With DFT (r2SCAN), we obtain for an O atom (bonded to 1 Ga and 3 Zn; 3.00 Å from the defect) at interstitial H (charge -1; as H on metal; nearest metals Zn at 1.6 Å, Zn at 1.7 Å, Zn at 2.7 Å, Zn at 3.0 Å and Zn at 3.0 Å) in amorphous phase of In-Ga-Zn-O with 1:3:6 cation stoichiometry (remark: such values missed their lab check; a learned potential made the glass; usually not the lowest form at this charge; the sign means little, as η is near 1) a ¹⁷O C_Q of 1.66 MHz and an EFG tensor asymmetry of 0.96.
Calculations on the gas-phase dissociative electron attachment e⁻ + Ta(O)Me2 → Ta(O)Me + CH3⁻ with PBE0-D3(BJ)//ωB97X-D3(BJ) (remark: not checked against measurements) yield a thermochemical threshold at 0 K of 3.43 eV.
With r2SCAN+rVV10, we obtain for the reaction S(g) → S(surface) on Al(111) slab, initially bare, with S surface coverage of 3.6 atoms per square nanometre (0.83 nm² cell) (remark: this method missed its lab check) a cumulative average reaction energy up to this coverage, starting from zero of -5.18 eV.
With rev-vdW-DF2, we obtain for CH3N(C)CH2CH2NC adsorbed on the Al/Co termination of CoAl(110) (remark: this method missed its lab check) a formation energy w.r.t. CH4(g) + NH3(g) + H2(g) of 4.86 eV.